Computed values

monoclinic Nd2BC [C2/m] / r2SCAN+D4 / Wulff shape elongation: 1.2 / particle flatness (Wulff model): 1.62 / percentage of total facet area from the dominant form in the equilibrium morphology: 34 % / surface energy weighted by Wulff facet area fractions: 0.97 J/m² / formation energy at a particle size of 5 nm: -0.229 eV atom⁻¹ / sphericity Ψ of the equilibrium particle shape: 0.87
tetragonal CuHg2GaTe4 [I-42m] / r2SCAN+rVV10 / density: 7.08 g/cm³ / energy relative to the most stable decomposition products: 13 meV/atom / cohesive energy: 2.56 eV atom⁻¹